Task: estimate the r²SCAN result for P_i migration in hexagonal tungsten carbide WC (space group P-6m2) (P kicks out a host C in its rest configuration, highest-energy saddle point for 3D diffusion, 2×C and 3×W around P, displaced host W).
Answer: energy quantum of the softest of the three localised phosphorus vibrations with the host held fixed 42 meV, ħω_2 of P in the frozen host (ω_1 ≤ ω_2 ≤ ω_3) 60 meV and vibrational quantum hν of P in a rigid host (stiffest of three modes) 96 meV

Task: estimate the LAK on r2SCAN geometries result for a Zn atom (bonded to 3 O; to 4 O without the defect; 2.72 Å from the defect) at an O vacancy holding two H (charge 0; as two H on metals; the missing O was bonded to 2 Ga and 1 Zn; nearest metals Ga at 1.7 Å, Zn at 2.6 Å, Ga at 2.6 Å, Ga at 3.1 Å and Ga at 3.1 Å) in non-crystalline In–Ga–Zn oxide with [In]:[Ga]:[Zn] = 1:2:1 (remark: such values missed their lab check; a learned potential made the glass; includes a lasting rearrangement of the glass).
Answer: ⁶⁷Zn quadrupolar coupling constant C_Q 45.7 MHz

Q: What does r²SCAN give for an O atom (bonded to 3 In; 2.68 Å from the defect) at interstitial H (charge -1; as H on metal; nearest metals In at 1.8 Å, In at 2.1 Å, In at 2.3 Å, In at 2.8 Å and In at 3.5 Å) in amorphous InGaO_x (In/Ga = 3/1) (remark: such values missed their lab check; a learned potential made the glass; usually not the lowest form at this charge; the sign means little, as η is near 1)?
A: The ¹⁷O quadrupole coupling constant (C_Q) is -1.88 MHz and the asymmetry η_Q of the quadrupole coupling tensor is 0.91.

Task: estimate the r²SCAN result for cubic Rh (space group Fm-3m) (pure shear stress on the (110) plane in the [1-10] direction) (remark: run without spin, though a magnetic state lies lower at the highest stress).
Answer: elastic strain energy per atom at a shear strain of 1.4% 1.1 meV per atom, elastic strain energy per atom at a shear strain of 3.5% 6.6 meV per atom, elastic strain energy per atom at a shear strain of 7% 26.0 meV per atom, elastic strain energy per atom at a shear strain of 10.5% 57.3 meV per atom and elastic strain energy per atom at a shear strain of 14% 99.3 meV per atom

Task: estimate the HSE06 at r2SCAN's lattice result for the B_Si-Fe_i complex in Si (charge +1, Cs but nearly C3v symmetry, local vibrational mode: the 2nd highest of 2).
Answer: ω_harm (64-site cell, 1 k-point) 543 cm-1

Task: estimate the r2SCAN with semicore states result for an O atom (bonded to 1 In and 2 Ga at 1.81 to 2.15 Å) in amorphous In-Ga-Zn oxide (In:Ga:Zn = 1:4:1) (defect-free, quenched sample 6) (remark: such values missed their lab check; a learned potential made the glass).
Answer: ¹⁷O quadrupole coupling constant (C_Q) 5.17 MHz

Task: estimate the HSE06 ΔSCF on r2SCAN+rVV10 geometries result for an N atom (in C12H30N4W; bonded to C and W, and to Hf of the surface) of reacted W(NtBu)2(NMe2)2 (turned into C12H31N4OW (with OH from the slab, on Hf and O)) on OH-terminated m-HfO2(-111) (terminal OH: 2.3 nm⁻², bridging OH: 2.3 nm⁻²) (adsorption density 0.57 nm⁻²) (remark: not checked against measurements; other products may be lower).
Answer: core-level N 1s binding-energy shift (relative to N bonded to C and W in gaseous W(NtBu)2(NMe2)2) -0.27 eV

Q: What does PBEsol on HSE06 geometries give for the Ga_Al-Ti_Al complex in aluminum nitride AlN (charge 0, spin 1/2, about C1 symmetry, nucleus: Al with 4 N at 1.88 to 1.90 Å, 3.03 Å from the atom with the most spin) (remark: the isotropic part lacks core polarization)?
A: The isotropic ²⁷Al HFCC is 26.5 MHz and the ²⁷Al dipolar hyperfine coupling b (A_∥ = a_iso + 2b) is 0.70 MHz.

Task: estimate the HSE result for interstitial H in a stack of amorphous Ta2O5 between TiN(001) electrodes with 5.2 extra O per nm² (embedded 3.3 Å in the electrode at interface 1, 8.6×10¹³ cm⁻²) (remark: one site in one model; only its sign was checked against measurements).
Answer: ΔΦ_e, positive for increasing effective work function 0.01 eV

Task: estimate the harmonic transition-state theory on RPBE//rev-vdW-DF2 result for the reaction Ru(Me-amd)2(CO)2* → Ru(Me-amd)(CO)2* + Me-amd* on Ru(10-15) precovered with 11.8 H per nm² (1.69 nm² cell, Me-amd: N,N'-dimethylacetamidinate) (remark: an adsorbed state may be short-lived; the barrier may be far too high, as the path may not begin at the reactant's lowest pose; the saddle has no imaginary mode on a rigid slab; may be too fast, as any rise to the separated fragments isn't counted).
Answer: log10(k_1/s⁻¹), forward step, T = 200 °C 8.8, log10(k_1/s⁻¹), forward step, T = 300 °C 9.6 and log10(k_1/s⁻¹), forward step, T = 400 °C 10.1

Q: What does HISS give for the B_C-v_Si complex in 4H-SiC (space group P6_3mc) (hexagonal-site C plus hexagonal-site Si, spin moment 0 μB at q = +1, 1 μB at q = 0) (remark: one charge is never the lowest (negative U); the same atoms are lower as another defect; the spin is unsure; it has rearranged away from the named sites; such values missed their lab check)?
A: The relaxation energy in charge state +1, from the equilibrium geometry of charge state 0 is 0.62 eV, the Huang–Rhys S of the final charge state +1 after a vertical transition at the geometry of charge state 0 is 14, the effective phonon energy at charge +1, +1/0 configuration coordinate is 39 meV, the relaxation energy in charge state 0, from the equilibrium geometry of charge state +1 is 0.59 eV, the Huang–Rhys S of the final charge state 0 after a vertical transition at the geometry of charge state +1 is 13 and the effective phonon energy at charge 0, +1/0 configuration coordinate is 41 meV.

Task: estimate the r2SCAN molecular dynamics result for one impact of a neutral 5 eV Cl atom on free monolayer of h-BN (incident along the normal, on a line that passes 0.71 Å from B at the top and 0.73 Å from N at the top, slab at 0 K) (remark: not checked against measurements; one trajectory, not a mean).
Answer: energy along the normal that the reflected Cl lacks to escape 0.12 eV and lateral kinetic energy of the reflected Cl (as it comes clear) 0.1 eV

Task: estimate the optB86b-vdW on r2SCAN geometries result for Cd solute in hexagonal molybdenum carbide MoC (space group P-6m2) (chemical-potential range limited by precipitation of the pure elements or by vacancies forming spontaneously, without other compounds as competing phases) (remark: not checked against measurements).
Answer: equilibrium interstitial diffusion activation energy Q in the Mo-rich limit, measured from its lowest-energy site 8.35 eV and equilibrium interstitial diffusion activation energy Q in the C-rich limit, measured from its lowest-energy site 8.80 eV

Task: estimate the HSE06-D3(BJ)//r2SCAN+rVV10 result for the etch step (*O)3Si(OH) + HCl(g) → (*O)2SiCl(OH) + *OH (HCl breaking the Si-O back bond) on α-SiO2 (quartz) (10-10) with 7.6 vicinal Si–OH per nm² (simulation cell of 1.31 nm²).
Answer: theoretical HOMO–LUMO gap of the thin slab before the step, including surface states 7.54 eV, E_HOMO (slab, before reaction, vs. vacuum) -9.41 eV, pre-reaction lowest unoccupied energy level of the slab with respect to vacuum -1.87 eV, theoretical E_g of the thin slab at the TS, surface states included 6.19 eV and theoretical band gap of the thin slab with adsorbed products, including surface states 7.02 eV

Task: estimate the optB86b-vdW on r2SCAN geometries result for Fe_Ni in orthorhombic nickel silicide Ni2Si (space group Pnma) (lowest of the nonequivalent sites, elemental-reference or zero-vacancy-energy bounds for the rich limits, equilibrium with other compounds disregarded) (remark: not checked against measurements).
Answer: Fe impurity formation energy in the Ni-rich limit, referenced to bulk Fe 0.42 eV and Fe impurity formation energy in the Si-rich limit, referenced to bulk Fe -0.39 eV

Q: What does r²SCAN give for C on S's site next to P on S's site in 2H-MoS2 (space group P63/mmc) (2H polytype, at the measured lattice, charge -1, C3v symmetry, atom: the defect's P, with 1 C and 3 Mo as neighbours)?
A: The Einstein frequency along the stiffest axis (all other atoms fixed) is 339 cm-1, the single-atom vibrational frequency along the axis of intermediate stiffness with all other atoms frozen is 330 cm-1 and the Einstein wavenumber along the softest principal axis (all other atoms fixed) is 328 cm-1.